Crystal, Space group, Theory, Result
CaMgYZn, "P4mm, #99", PBEsol, electrical resistivity at 300 K 45.5 μΩ cm
BaAg2PtAu, "I4mm, #107", PBEsol, bulk modulus B 81 GPa
LuPd2Ga2, I4/mmm, MS2, average DOS within approximately ±0.2 eV of the Fermi level 0.576 states/eV per atom
Al2GaB6, "R-3m, #166", PET-MAD-S 1.6 (machine-learned potential), ΔEf 0.12 eV/atom